Relaxed structures from a DFT study of randomly placed Mo atoms on Ni sites in NiAl (Pm-3m); 6.1 per 100 lattice sites, or 12% of the Ni sites

They can include metastable forms, forms that only their symmetry keeps from distorting, and reference structures, such as a clean host or a free molecule. Many lattices were held, and may come from another functional. Learned potentials proposed many of the starting structures, and made any amorphous part.

A periodic cell (106 Al, 13 Mo and 93 Ni atoms), relaxed in PBEsol with the lattice free:
212
Lattice="-0.0102 -11.4309 5.8625 2.8998 -5.7053 -11.7096 14.5393 2.8694 2.9292" pbc="T T T"
Al 4.367 -7.159 -10.164
Ni 5.786 -5.756 -8.763
Ni 11.668 -5.755 -8.823
Ni 2.815 -5.746 -8.816
Ni 8.812 -5.726 -8.847
Ni 2.853 -8.596 -8.71
Ni 5.839 -8.547 -8.677
Ni 17.41 -2.898 -8.749
Al 4.142 -4.3 -7.505
Al 7.453 -4.277 -7.497
Al 7.352 -7.136 -7.357
Al 4.326 -12.737 -7.279
Al 7.311 -9.954 -7.271
Al 10.248 -9.958 -7.295
Al 4.322 -9.943 -7.259
Al 4.275 -7.147 -7.321
Al 10.226 -7.143 -7.344
Al 13.066 -7.149 -7.312
Al 13.046 -4.357 -7.273
Al 10.226 -4.3 -7.344
Al 15.917 -4.353 -7.159
Mo 5.748 -3.065 -5.962
Mo 5.81 -14.29 -5.874
Ni 11.711 -11.399 -5.855
Ni 5.786 -11.34 -5.884
Ni 8.785 -8.523 -5.874
Ni 8.774 -5.728 -5.917
Mo 5.826 -5.55 -5.904
Ni 8.743 -2.859 -5.865
Ni 11.652 -2.869 -5.906
Ni 2.888 -2.845 -5.905
Ni 2.877 -14.286 -5.831
Ni 2.844 -11.354 -5.809
Ni 8.802 -11.343 -5.833
Ni 2.84 -8.551 -5.843
Ni 5.838 -8.528 -5.85
Ni 11.649 -8.537 -5.832
Ni 14.485 -8.533 -5.82
Ni 2.875 -5.699 -5.844
Ni 11.609 -5.722 -5.838
Ni 14.506 -2.864 -5.832
Ni 17.331 -8.508 -5.703
Ni 14.444 -5.752 -5.747
Al 10.322 -1.391 -4.566
Al 4.29 -15.749 -4.376
Al 4.319 -12.821 -4.394
Al 7.271 -12.84 -4.388
Al 10.243 -12.841 -4.414
Al 13.063 -12.82 -4.388
Al 13.072 -9.962 -4.365
Al 4.35 -9.94 -4.411
Al 7.268 -9.938 -4.439
Al 10.247 -9.928 -4.416
Al 4.314 -7.124 -4.395
Al 7.345 -7.111 -4.387
Al 10.191 -7.11 -4.389
Al 1.411 -4.282 -4.429
Al 10.216 -4.279 -4.432
Al 13.048 -4.265 -4.381
Al 15.935 -4.269 -4.351
Al 13.093 -1.4 -4.403
Al 15.931 -1.407 -4.402
Al 7.285 -15.732 -4.344
Al 15.909 -9.967 -4.315
Al 13.04 -7.139 -4.349
Al 15.915 -7.108 -4.321
Al 4.203 -4.305 -4.274
Al 7.417 -4.296 -4.321
Ni 2.76 -14.256 -3.006
Ni 8.865 -14.277 -2.971
Ni 2.936 -11.393 -3.007
Ni 5.791 -11.369 -2.963
Ni 2.875 -8.521 -2.967
Ni 5.866 -8.532 -2.986
Ni 5.874 -5.684 -2.997
Ni 5.822 -2.846 -2.971
Ni 11.613 -2.838 -2.951
Ni 14.487 -2.814 -2.985
Ni 5.75 -14.315 -2.948
Ni 11.656 -14.302 -2.915
Mo 14.526 -14.339 -2.896
Mo 8.748 -11.379 -2.932
Ni 11.647 -11.377 -2.904
Ni 14.468 -11.392 -2.887
Ni 14.498 -8.562 -2.873
Ni 8.749 -8.488 -2.935
Ni 11.621 -8.524 -2.908
Ni 2.806 -5.726 -2.907
Ni 8.799 -5.703 -2.865
Ni 11.612 -5.693 -2.917
Ni 14.46 -5.702 -2.917
Ni 2.89 -2.849 -2.924
Mo 8.766 -2.644 -2.897
Al 4.273 -12.855 -1.583
Al 1.434 -9.939 -1.594
Al 4.358 -9.942 -1.552
Al 1.253 -7.138 -1.624
Al 4.491 -7.114 -1.617
Al 1.395 -4.3 -1.568
Al 7.262 -12.879 -1.525
Al 10.227 -12.859 -1.451
Al 7.224 -9.949 -1.461
Al 13.076 -9.946 -1.453
Al 15.946 -9.946 -1.467
Al 7.281 -7.109 -1.47
Al 13.037 -7.125 -1.465
Al 15.944 -7.093 -1.465
Al 4.381 -4.284 -1.508
Al 13.04 -4.255 -1.508
Al 15.935 -4.25 -1.51
Al 1.481 -1.452 -1.472
Al 13.083 -1.4 -1.513
Al 13.066 -12.826 -1.427
Al 15.95 -12.818 -1.435
Al 10.214 -9.939 -1.427
Al 10.183 -7.112 -1.438
Al 7.25 -4.274 -1.427
Al 10.22 -4.275 -1.405
Al 4.363 -1.502 -1.405
Al 7.118 -1.468 -1.283
Al 10.335 -1.428 -1.32
Ni 5.664 -11.467 -0.134
Ni 2.925 -11.376 -0.056
Ni 5.813 -5.672 -0.05
Ni 14.434 -5.679 -0.096
Ni 14.449 -2.842 -0.106
Ni 8.738 -11.388 -0.027
Ni 11.731 -11.367 -0.019
Ni 14.506 -11.379 0.007
Ni 5.796 -8.568 -0.006
Ni 8.716 -8.523 -0.027
Ni 11.598 -8.54 -0.012
Ni 14.497 -8.515 -0.003
Mo 2.87 -8.361 0.005
Mo 2.871 -5.85 0.01
Ni 8.701 -5.711 0.023
Ni 11.626 -5.695 0.007
Ni 2.897 -2.908 0.037
Ni 8.751 -2.869 0.009
Ni 11.7 -2.875 0.044
Ni 8.757 -0.045 0.018
Ni 11.662 0.007 -0.016
Ni 14.518 0.018 -0.023
Ni 5.73 -2.907 0.081
Ni 2.904 -0.078 0.076
Ni 5.788 -0.08 0.144
Al 7.131 -12.831 1.279
Al 7.237 -10.028 1.331
Al 13.082 1.426 1.349
Al 10.197 -9.973 1.418
Al 15.981 -9.962 1.423
Al 13.024 -7.078 1.44
Al 13.061 -1.458 1.429
Al 10.152 1.366 1.435
Al 1.48 -12.892 1.469
Al 4.319 -12.876 1.453
Al 4.374 -10.054 1.481
Al 13.061 -9.965 1.469
Al 7.295 -7.113 1.456
Al 10.161 -7.131 1.464
Al 4.397 -4.289 1.549
Al 7.278 -4.295 1.472
Al 10.179 -4.277 1.454
Al 13.063 -4.281 1.479
Al 4.35 -1.475 1.526
Al 7.3 -1.487 1.485
Al 10.204 -1.461 1.472
Al 7.322 1.401 1.471
Al 1.595 -10.059 1.594
Al 4.495 -7.062 1.614
Al 1.423 -4.271 1.614
Al 1.337 -7.034 1.656
Mo 8.673 -11.592 2.912
Ni 11.596 -11.427 2.903
Ni 14.533 -11.395 2.94
Ni 8.762 -8.604 2.93
Ni 8.757 -5.698 2.924
Ni 11.575 -5.667 2.907
Ni 8.753 -2.88 2.892
Ni 14.51 -2.858 2.943
Ni 11.645 -2.843 2.945
Ni 11.611 -0.057 2.932
Ni 2.996 -11.578 2.982
Ni 5.799 -11.501 2.969
Ni 2.944 -8.572 2.972
Mo 5.889 -8.625 3.005
Ni 11.578 -8.552 2.955
Mo 14.551 -8.466 2.955
Ni 2.919 -5.595 2.985
Ni 14.526 -5.64 2.971
Ni 5.851 -2.898 2.961
Mo 14.502 -0.003 2.955
Ni 5.916 -5.665 3.062
Al 1.46 -10.149 4.419
Al 4.378 -10.148 4.438
Al 10.177 -10.004 4.419
Al 13.041 -10.003 4.386
Al 10.159 -7.137 4.395
Al 12.935 -7.111 4.417
Al 4.406 -7.032 4.435
Al 10.178 -4.257 4.394
Al 13.031 -4.248 4.407
Al 7.354 -7.105 4.457
Al 13.021 -1.453 4.476
Al 7.277 -10.07 4.556
Ni 14.552 -8.59 5.832
Ni 5.845 -8.595 5.888
Ni 8.719 -8.566 5.902
Ni 11.544 -8.607 5.874
Ni 11.579 -5.671 5.856
Mo 14.515 -5.744 5.919
Al 13.029 -7.151 7.344

A periodic cell (106 Al, 13 Mo and 93 Ni atoms), relaxed in PBEsol with the lattice free:
212
Lattice="-2.8926 5.8299 -11.5546 2.8969 -11.6285 -5.7626 -14.4855 -2.9113 0.0075" pbc="T T T"
Al -4.279 -7.268 -15.856
Al -7.208 -7.232 -15.871
Al -13.071 -7.144 -15.862
Al -7.385 -4.487 -15.896
Al -4.118 -4.502 -15.884
Al -1.409 -4.304 -15.889
Al -10.256 -7.199 -15.84
Mo -5.752 -2.883 -14.646
Ni -5.69 -5.779 -14.473
Ni -11.641 -5.617 -14.484
Ni -11.634 -8.69 -14.439
Mo -8.751 -8.703 -14.398
Ni -2.81 -5.857 -14.379
Ni -8.756 -5.775 -14.446
Ni -14.552 -5.711 -14.411
Ni -14.537 -2.912 -14.43
Ni -8.651 -2.89 -14.427
Ni -2.888 -2.854 -14.439
Mo -11.614 -2.69 -14.364
Mo 0.046 -5.786 -14.341
Al -13.049 -10.349 -12.963
Al -4.301 -7.256 -12.986
Al -7.197 -7.184 -13.001
Al -10.186 -7.072 -13.007
Al -13.068 -7.038 -12.974
Al -7.212 -4.378 -13.006
Al -4.283 -4.382 -12.982
Al -10.112 -4.31 -12.953
Al -4.313 -1.409 -12.967
Al -1.492 -1.419 -12.976
Al -4.316 1.444 -12.954
Al -1.454 -7.335 -12.913
Al -13.105 -4.306 -12.931
Al -1.475 -4.277 -12.934
Al -15.986 -1.491 -12.903
Al -7.189 -1.441 -12.908
Al -7.176 1.506 -12.949
Al -13.243 -1.591 -12.765
Al -9.943 -1.573 -12.792
Mo -11.62 -8.683 -11.643
Ni -8.716 -8.611 -11.601
Ni -5.774 -8.64 -11.594
Ni -5.748 -5.826 -11.556
Mo -11.588 -0.04 -11.58
Ni -0.005 -8.816 -11.482
Ni -2.878 -8.746 -11.523
Ni -2.856 -5.806 -11.528
Ni -0.018 -5.795 -11.51
Ni -14.561 -5.705 -11.471
Ni -11.6 -5.721 -11.515
Ni -8.651 -5.733 -11.542
Ni -11.588 -2.955 -11.465
Ni -5.749 -2.937 -11.545
Ni -2.913 -2.892 -11.517
Ni -14.558 -0.017 -11.469
Ni -8.627 0.041 -11.487
Ni -5.778 0.038 -11.494
Ni -2.928 -0.024 -11.513
Ni -17.368 2.905 -11.521
Ni -11.619 2.894 -11.466
Ni -5.733 2.927 -11.534
Ni -2.897 2.878 -11.518
Ni -8.61 2.988 -11.534
Ni -14.635 -2.995 -11.38
Ni -8.544 -3.002 -11.418
Ni -14.616 2.912 -11.418
Al -7.26 -10.005 -10.262
Al -4.383 -10.12 -10.162
Al -13.038 -10.204 -10.103
Al -10.128 -10.143 -10.145
Al -4.309 -7.275 -10.11
Al -1.432 -7.292 -10.091
Al -13.073 -7.206 -10.095
Al -10.14 -7.215 -10.104
Al -7.233 -7.235 -10.131
Al -13.052 -4.353 -10.06
Al -10.128 -4.359 -10.085
Al -7.149 -4.406 -10.079
Al -4.319 -4.384 -10.098
Al -1.458 -4.356 -10.095
Al -10.073 -1.481 -10.052
Al -7.184 -1.449 -10.079
Al -4.353 -1.449 -10.081
Al -15.959 1.379 -10.059
Al -13.15 1.407 -10.066
Al -1.518 1.424 -10.064
Al -10.048 1.46 -10.078
Al -7.213 1.481 -10.078
Al -4.353 1.451 -10.072
Al -4.317 4.318 -10.077
Al -13.081 -1.515 -10.044
Al -1.541 -1.468 -10.031
Ni -11.519 -11.637 -8.663
Mo -8.531 -11.64 -8.685
Mo -6.008 -11.635 -8.651
Ni -11.623 -8.702 -8.701
Ni -8.695 -8.691 -8.676
Ni -5.801 -8.69 -8.688
Ni 0.093 -8.728 -8.693
Ni -5.751 -5.882 -8.668
Ni -8.684 -5.824 -8.711
Ni -2.873 -5.848 -8.674
Ni -0.001 -5.807 -8.704
Ni -11.589 -2.897 -8.691
Ni -8.647 -2.936 -8.699
Ni -5.752 -2.91 -8.678
Ni -2.908 -2.926 -8.659
Ni -0.026 -2.885 -8.695
Ni -14.533 -0.148 -8.672
Ni -8.665 2.96 -8.653
Ni -2.875 -8.73 -8.611
Ni -11.602 -5.793 -8.636
Ni -14.536 -2.948 -8.643
Ni -11.586 -0.03 -8.64
Ni -8.613 -0.025 -8.643
Ni -5.778 0.016 -8.622
Ni -2.932 0.032 -8.621
Ni -5.808 2.885 -8.648
Ni -2.926 2.855 -8.604
Al -13.026 -10.17 -7.269
Al -1.367 -7.264 -7.255
Al -13.052 -7.231 -7.275
Al -10.158 -7.25 -7.283
Al -7.246 -7.231 -7.261
Al -10.15 -4.374 -7.298
Al -7.233 -4.388 -7.298
Al -4.3 -4.404 -7.256
Al -1.431 -4.355 -7.265
Al -10.124 -1.48 -7.276
Al -10.172 -13.11 -7.17
Al -1.312 -10.207 -7.208
Al 1.495 -10.176 -7.213
Al -10.144 -10.11 -7.229
Al -4.337 -7.239 -7.235
Al -13.073 -4.37 -7.245
Al -13.041 -1.51 -7.23
Al -1.464 -1.463 -7.214
Al -7.246 -1.444 -7.239
Al -4.304 -1.436 -7.231
Al -13.069 1.31 -7.236
Al -10.106 1.443 -7.236
Al -4.359 1.434 -7.184
Al -1.458 1.4 -7.193
Al -7.237 1.462 -7.211
Al -4.446 -10.158 -7.147
Al -7.273 -10.008 -7.083
Ni -11.637 -8.701 -5.915
Ni -8.726 -5.774 -5.897
Ni 0.064 -5.754 -5.856
Ni -11.573 -2.988 -5.899
Ni -8.717 -2.983 -5.896
Ni 0.136 -11.707 -5.768
Ni -11.608 -11.554 -5.808
Ni -8.769 -11.591 -5.758
Ni 0.065 -8.719 -5.796
Ni -8.708 -8.618 -5.768
Ni -5.77 -8.62 -5.787
Ni -11.618 -5.796 -5.839
Ni -5.832 -5.751 -5.815
Ni -2.786 -5.818 -5.842
Ni -14.471 -2.915 -5.788
Ni -2.856 -2.946 -5.788
Ni -0.047 -2.911 -5.832
Ni -14.49 -0.053 -5.767
Ni -11.583 -0.067 -5.817
Ni -8.749 0.013 -5.827
Ni -5.779 -0.01 -5.769
Ni -2.861 -0.008 -5.763
Ni -5.936 -11.686 -5.729
Ni -2.841 -11.632 -5.742
Mo -5.772 -2.918 -5.738
Mo -2.852 -8.752 -5.603
Al -10.183 -7.228 -4.489
Al -10.171 -1.628 -4.501
Al -10.199 -10.082 -4.359
Al -13.053 -7.273 -4.394
Al -7.268 -7.186 -4.447
Al 1.46 -7.223 -4.364
Al -4.417 -7.104 -4.404
Al -1.269 -7.102 -4.357
Al -13.058 -4.371 -4.36
Al -10.159 -4.359 -4.388
Al -13.039 -1.529 -4.377
Al -7.38 -1.51 -4.372
Al -7.272 -10.091 -4.327
Al -4.215 -4.364 -4.291
Al -1.401 -4.353 -4.349
Al -7.379 -4.323 -4.322
Al -4.206 -1.481 -4.295
Al -1.401 -1.47 -4.339
Al -1.406 1.42 -4.323
Al -4.319 1.455 -4.327
Ni -2.864 -5.816 -2.852
Ni 0.037 -5.756 -2.859
Ni -8.728 -5.712 -2.88
Ni -11.642 -2.926 -2.877
Ni -5.761 -2.895 -2.85
Ni 0.02 -2.938 -2.875
Mo -5.843 -0.03 -2.881
Ni -2.842 -0.014 -2.894
Mo -11.562 -5.869 -2.846
Mo -5.857 -5.78 -2.838
Ni -14.51 -2.929 -2.85
Ni -8.814 -2.893 -2.802
Ni -2.731 -2.945 -2.837
Al -13.073 -4.367 -1.391
Al -10.221 -4.288 -1.362
Al -7.249 -4.227 -1.394
Al -4.261 -1.481 -1.419
Al -1.388 -1.482 -1.433
Al -10.241 -1.589 -1.262
Al -7.287 -1.492 -1.339

A periodic cell (106 Al, 13 Mo and 93 Ni atoms), relaxed in PBEsol with the lattice free:
212
Lattice="-0.0088 -5.7142 11.7123 -8.7302 8.5911 5.8725 -11.6282 -8.5856 -2.9264" pbc="T T T"
Al -12.949 -7.165 -1.468
Al -10.19 -7.11 -1.385
Al -7.478 -4.432 -1.143
Ni -11.615 -8.61 0.004
Ni -14.501 -5.757 0.012
Ni -5.95 -2.853 -0.017
Ni -8.891 -2.826 0.018
Ni -11.626 -5.713 0.102
Ni -8.903 -5.725 0.247
Al -4.369 -1.426 1.112
Al -1.22 -1.452 1.278
Al -7.503 -1.378 1.349
Al -4.351 -4.27 1.41
Al -4.408 1.426 1.411
Al -10.251 -7.193 1.542
Al -13.057 -7.141 1.52
Al -15.94 -4.303 1.488
Al -13.107 -4.259 1.507
Al -7.372 -4.256 1.527
Al -10.278 -4.21 1.543
Al -13.117 -1.391 1.5
Al -10.267 -1.363 1.509
Ni -8.742 -8.562 2.93
Ni -8.848 -5.692 2.939
Ni -5.83 -5.668 2.881
Ni -8.791 -2.794 2.943
Mo -5.833 -2.622 2.948
Mo -2.846 -2.642 2.923
Mo -5.816 -0.195 2.948
Mo -2.863 -0.2 2.907
Mo -17.394 0.064 2.933
Ni -11.608 -8.533 3.033
Ni -14.521 -5.702 2.966
Ni -11.678 -5.689 2.953
Ni -17.385 -2.892 2.972
Ni -14.543 -2.835 2.983
Ni -11.678 -2.799 2.978
Ni -14.553 0.028 3.008
Ni -11.684 0.021 2.977
Ni -8.743 0.06 2.985
Ni -5.785 2.819 2.986
Ni -8.653 2.873 3.044
Al -10.161 -9.994 4.339
Al -7.329 -7.142 4.335
Al -13.04 -10.015 4.428
Al -13.067 -7.109 4.436
Al -10.204 -7.12 4.407
Al -15.975 -4.295 4.435
Al -13.104 -4.259 4.428
Al -10.254 -4.224 4.4
Al -7.399 -4.229 4.375
Al -4.257 -4.246 4.428
Al -18.856 -1.471 4.433
Al -13.11 -1.398 4.449
Al -10.246 -1.381 4.435
Al -10.202 1.451 4.434
Al -7.173 4.248 4.427
Al -10.149 4.264 4.408
Al -15.986 -1.443 4.483
Al -13.073 1.442 4.486
Al -7.278 1.426 4.482
Al -4.325 1.438 4.495
Al -13.059 4.284 4.514
Al -7.476 -1.402 4.583
Al -1.26 -1.424 4.581
Al -16.09 1.429 4.652
Al -4.301 -1.421 4.754
Ni -11.55 -11.441 5.757
Ni -14.527 -8.559 5.81
Ni -11.629 -8.608 5.838
Ni -8.763 -8.579 5.805
Ni -11.624 -5.694 5.85
Mo -5.797 -5.68 5.797
Ni -8.791 -5.643 5.772
Ni -8.62 5.626 5.82
Ni -11.527 5.723 5.823
Ni -14.544 -5.723 5.878
Ni -17.473 -2.9 5.919
Ni -2.767 -2.89 5.944
Ni -14.554 -2.841 5.88
Ni -11.669 -2.823 5.904
Ni -8.847 -2.842 5.933
Ni -5.88 -2.849 5.894
Ni -17.537 0.003 5.93
Ni -14.526 0.015 5.948
Ni -11.65 0.041 5.94
Ni -5.857 -0.01 5.919
Ni -2.794 0.041 5.931
Ni -8.811 0.056 5.94
Ni -11.585 2.885 5.902
Ni -8.706 2.862 5.874
Ni -5.766 2.891 5.889
Ni -14.56 2.848 5.99
Al -10.192 -10.03 7.223
Al -7.381 -7.034 7.189
Al -13.039 -9.989 7.256
Al -15.977 -7.195 7.3
Al -13.07 -7.162 7.283
Al -10.209 -7.117 7.266
Al -15.995 -4.324 7.307
Al -13.105 -4.291 7.304
Al -10.243 -4.284 7.316
Al -7.329 -4.284 7.321
Al -4.308 -4.277 7.348
Al -1.424 -4.335 7.309
Al -16.035 -1.427 7.323
Al -13.112 -1.417 7.327
Al -10.218 -1.401 7.335
Al -7.298 -1.418 7.336
Al -4.349 1.436 7.33
Al -13.075 1.47 7.35
Al -7.247 1.465 7.33
Al -10.092 4.298 7.315
Al -4.36 -7.147 7.403
Al -18.886 -1.442 7.368
Al -4.351 -1.429 7.377
Al -16.065 1.463 7.387
Al -10.172 1.471 7.358
Al -7.228 4.272 7.353
Ni -14.51 -5.791 8.733
Ni -14.608 -2.896 8.709
Ni -8.71 -2.904 8.694
Ni -5.853 -2.879 8.72
Ni -2.895 -2.865 8.748
Ni -8.664 0.047 8.718
Ni -14.62 0.05 8.714
Ni -11.585 -11.373 8.808
Ni -8.834 -11.386 8.814
Ni -14.485 -8.568 8.761
Ni -11.6 -8.569 8.753
Mo -8.614 -8.608 8.789
Ni -17.393 -5.789 8.751
Ni -11.678 -5.73 8.757
Ni -8.834 -5.697 8.785
Ni -5.823 -5.716 8.794
Ni -2.842 -5.73 8.837
Ni -20.275 -2.9 8.844
Ni -17.449 -2.896 8.763
Ni -11.67 -2.846 8.766
Ni -11.649 0.049 8.785
Ni -5.811 0.002 8.755
Ni -5.795 2.84 8.806
Ni -11.581 2.925 8.771
Ni -8.684 2.863 8.824
Ni -8.681 5.715 8.81
Mo -6.141 -8.668 8.862
Al -13.266 -1.42 10.077
Al -10.018 -1.414 10.06
Al -13.109 1.435 10.135
Al -15.967 -7.198 10.21
Al -13.083 -7.154 10.233
Al -4.377 -7.134 10.216
Al -18.839 -4.352 10.157
Al -15.968 -4.337 10.167
Al -13.13 -4.294 10.176
Al -10.197 -4.257 10.164
Al -4.386 -4.312 10.211
Al -1.372 -4.258 10.211
Al -7.318 -4.243 10.213
Al -16.013 -1.415 10.172
Al -7.26 -1.434 10.206
Al -4.382 -1.414 10.196
Al -10.129 1.428 10.211
Al -7.251 1.404 10.241
Al -13.06 -9.967 10.309
Al -10.263 -10.012 10.347
Al -10.262 -7.102 10.272
Al -10.113 4.283 10.299
Al -7.251 4.255 10.263
Al -7.404 -6.963 10.371
Ni -17.466 -2.891 11.487
Ni -14.531 -5.758 11.622
Ni -14.527 -8.559 11.745
Ni -17.394 -5.761 11.661
Ni -2.791 -5.733 11.663
Ni -11.67 -5.639 11.709
Ni -8.889 -5.594 11.723
Ni -5.938 -5.64 11.692
Ni -14.536 -2.881 11.651
Ni -8.718 -2.856 11.704
Mo -2.869 -2.862 11.698
Ni -5.852 -2.848 11.682
Mo -11.607 -2.663 11.685
Mo -11.64 -0.172 11.699
Ni -14.551 0.03 11.712
Ni -8.718 -0.042 11.689
Ni -5.843 -0.034 11.688
Ni -11.627 2.785 11.703
Ni -8.723 2.813 11.703
Ni -11.703 -8.511 11.764
Al -16.12 -1.546 12.917
Al -15.997 -4.296 12.999
Al -18.848 -4.156 13.136
Al -7.208 1.35 13.124
Al -15.942 -7.173 13.157
Al -13.144 -4.294 13.197
Al -7.327 -4.254 13.184
Al -7.237 -1.462 13.178
Al -4.354 -1.424 13.191
Al -10.148 1.374 13.213
Al -10.192 -4.245 13.283
Al -13.221 -1.449 13.27
Al -10.032 -1.433 13.356
Ni -20.229 -5.708 14.59
Ni -5.738 -0.085 14.604
Ni -11.694 -2.86 14.668
Ni -8.59 -0.057 14.709
Ni -11.685 -0.021 14.682
Mo -8.634 2.823 14.662
Mo -14.737 -2.843 14.752
Al -7.151 1.313 16.116
Al -10.135 1.367 16.103
